First-principles data

compound & space group & lab value & method & result \\
\hline
GeS$_2$ & P4$_2$/nmc, tetragonal & GeS2 (orthorhombic, Fdd2): density 2.94 g/cm³ (287 K) & r2SCAN+D4 & density 3.39 g/cm³; energy above competing phases 29 meV/atom \\
Sc2NbSi2 & P4/mbm & - & DFT (r2SCAN) & density 4.38 g/cm³; energy above competing phases 105 meV/atom; cohesive energy 5.48 eV/atom; states at Fermi level 0.35 per eV per atom \\
Ba$_2$Sr$_2$Bi$_2$I & R$\bar{3}$m, rhombohedral & - & r2SCAN+rVV10 & density 5.41 g/cm³; cohesive energy 3.39 eV/atom; states at Fermi level 0.406 per eV per atom \\
AcSBr & R$\bar{3}$m, rhombohedral & - & DFT (r2SCAN) & density 5.81 g/cm³; energy above competing phases 18 meV/atom; cohesive energy 5.08 eV/atom \\
PbMg3Ti4O12 & Im-3 & - & DFT (r2SCAN) & density 5.24 g/cm³; energy above competing phases 87 meV/atom; cohesive energy 6.02 eV/atom \\
CrB-type YSi & Cmcm & density 4.53 g/cm³ (X-ray) & DFT (r2SCAN) & density 4.47 g/cm³; cohesive energy 5.29 eV/atom; states at Fermi level 0.476 per eV per atom \\
Ni$_3$Pd & P4/mmm, tetragonal & - & DFT (r2SCAN) & density 10.00 g/cm³; energy above competing phases 52 meV/atom; cohesive energy 4.47 eV/atom; states at Fermi level 1.27 per eV per atom \\
BaZrAs$_2$ & R$\bar{3}$m, rhombohedral & - & DFT (r2SCAN) & density 5.82 g/cm³; energy above competing phases -14 meV/atom; cohesive energy 4.70 eV/atom; states at Fermi level 0.12 per eV per atom \\
Ag2In2Te3Se & C2 & - & r2SCAN+rVV10 & density 5.90 g/cm³; energy above competing phases 6 meV/atom; cohesive energy 3.09 eV/atom \\
Zr$_3$C$_2$Te & P6$_3$/mmc, hexagonal & - & DFT (r2SCAN) & density 7.17 g/cm³; cohesive energy 6.78 eV/atom; states at Fermi level 0.17 per eV per atom \\
Ni$_5$Al$_2$O$_8$ & Immm, orthorhombic & - & r2SCAN+U & density 5.66 g/cm³; energy above competing phases 70 meV/atom \\
ordered Rb$_2$Te$_{0.5}$Se$_{0.5}$ & P2$_1$/m, monoclinic & - & r2SCAN+rVV10 & density 3.68 g/cm³; energy above competing phases 5 meV/atom; cohesive energy 2.65 eV/atom \\